Calculated properties

Calculations on the Si(001) slab with an additional 1 B, 1 Cl and 4 H (config. 146697) with PBEsol yield a ΔE vs. initial structure of -4.18 eV.
Calculations on HfO2: the (−111) surface of monoclinic HfO2 with 2 F and 2 H added, and 1 O removed, structure 0ba8e0 with PBEsol yield a ΔE vs. initial structure of -2.00 eV.
With PBEsol, we obtain for SiO2: α-quartz with 2 F and 2 H added, and 1 O removed, in charge state +2, structure 9a6778 a ΔE vs. initial structure of -0.92 eV.
Calculations on GaN: GaN with 1 C, 1 Mg and 1 H added, and 1 Ga and 2 N removed, structure 5ac0a4 with PBEsol yield a ΔE vs. initial structure of -0.40 eV.
Calculations on AlN: AlN with 2 C and 1 H added, structure 2b13ea with PBEsol yield a ΔE vs. initial structure of -4.13 eV.
With PBEsol, we obtain for SiC: 4H-SiC with 2 C added, structure 1369d9 a ΔE vs. initial structure of -4.53 eV.
Calculations on TiN: the TiN(001) surface with 1 Al and 2 H added, structure 08f86a with r2SCAN yield a ΔE vs. initial structure of -7.92 eV.
With r2SCAN, we obtain for Ru(0001) + 1 B + 2 C (structure 958944) a ΔE vs. initial structure of -0.30 eV.
Calculations on MgO: MgO with 2 B and 1 H added, and 2 Mg removed, in charge state +1, structure 811c67 with PBEsol yield a ΔE vs. initial structure of 0.70 eV.